First-principles data

## short-circuited Ru(0001)/Hf₀.₅Zr₀.₅O₂(111)/Ru(0001) capacitor with a polar Pca2_1 film, 6 cation planes thick, ordered alloy, hcp Ru strained to fit the film, abrupt single-domain model, polarization counted from cubic fluorite, with Al in place of the metal of the electrode's first plane at its top interface, at the bottom electrode
PBEsol with a finer k-mesh on r2SCAN+rVV10 geometries results
remark: the same calculation in r2SCAN+rVV10 missed its lab check; includes any change in the interface's bonding
change in the electron barrier on polarization switching (pointing away from the electrode minus toward it): -0.27 eV

## alpha-Al2O3 (space group R-3c), Ga on Al's site next to interstitial Cu, charge 0, spin 1/2, about C3 symmetry, nucleus: O with 3 Al at 1.84 to 2.04 Å and 1 Ga at 1.92 Å, 1.92 Å from the atom with the most spin, mean of 3 alike
PBEsol on HSE06 geometries results
remark: this charge is never the stable one
isotropic ¹⁷O hyperfine coupling a: -43.4 MHz
axial ¹⁷O hyperfine coupling b (A∥ = a + 2b): -5.60 MHz
quadrupole coupling eQVzz/h of ¹⁷O: 2.62 MHz
net spin on the atom (in its Voronoi cell): 0.036 electrons

## bare AlN(101̄0) surface, Ti atom (in C6H18N3Ti; bonded to 3 N, and to 2 N of the surface) of the adsorbed product of the step Ti(NMe2)4 → Ti(NMe2)3* + NMe2*, at a coverage of 1.08/nm²
r2SCAN ΔSCF on r2SCAN+rVV10 geometries results
remark: not checked against measurements; the product may have lower forms; less sure, as electrons probably drifted into a level that the hole pulls down; less sure for a transition metal in a compound
core-level Ti 2p3/2 binding-energy shift (relative to Ti bonded to 4 N in gaseous Ti(NMe2)4): 0.83 eV
final-state (screening) part of the Ti 2p3/2 shift (relative to Ti bonded to 4 N in gaseous Ti(NMe2)4): -1.54 eV

## hydroxylated wurtzite ZnO(0001), with 5.6 bridging OH per nm², reaction O-H* + BCl3 → O-BCl2* + HCl (first ligand exchange), 1.08 nm² cell
RPBE//r2SCAN+rVV10 results
remark: r2SCAN+rVV10 missed its lab check on barriers; a barrierless path may exist; a higher saddle may lie on the way; other bonds change too; the polar slab has an unscreened field; the saddle may be that of another motion
activation barrier (from an intermediate): 1.57 eV
transition-state energy (relative to the separated reactants): -0.80 eV
reverse barrier (from an intermediate): 1.25 eV
overall barrier (largest rise from any state to a later one, desorption included): 1.57 eV

## h-BN (space group No. 194), antisite nitrogen on the boron sublattice (N_B), at the measured lattice, charge +1, spin 1/2, about D3h symmetry, nucleus: N with 1 N at 1.38 Å and 2 B at 1.48 Å, 1.38 Å from the atom with the most spin, mean of 3 alike
r2SCAN on HSE06 geometries results
remark: in a test radical the isotropic part was over 25% off the all-electron value
isotropic ¹⁴N hyperfine coupling a: 3.83 MHz
axial ¹⁴N hyperfine coupling b (A∥ = a + 2b): 6.86 MHz

## Re (space group No. 194), freestanding [101̄0]-oriented nanowire, 0.56 nm in diameter,, 8-atom repeat unit
PBEsol on rescaled r2SCAN geometries results
density of states at the Fermi level: 1.12 states/(eV atom)

## SiHMe3 adsorbed on Si(111), with one CH3 on each top Si atom, associative (non-dissociative) adsorption at 0.87 nm⁻²
RPBE-D3//r2SCAN+rVV10 results
remark: not checked against measurements
adsorption energy (negative if bound): -0.28 eV

## α-cristobalite SiO2(101) with 4.9 single silanols per nm², reaction O-Ge(OEt)3* + Sb(SiMe3)3 → O-Ge(OEt)2(Sb(SiMe3)2)* + SiMe3(OEt) (ligand swap with a co-reactant; following O-H* + Ge(OEt)4 → O-Ge(OEt)3* + EtOH; the grafted Ge is bonded to one O of the surface), 1.63 nm² cell
r2SCAN+rVV10 results
Bader charge of the reacting Ge atom at the transition state: 1.98 e
Bader charge of the reacting O atom at the transition state: -1.27 e
Bader charge of the reacting Sb atom at the transition state: -0.47 e
Bader charge of the reacting Si atom at the transition state: 2.67 e